When ordered NiGe1.5Si0.5 in Aem2 is calculated with r2SCAN, the heat of formation is -0.12 eV atom⁻¹.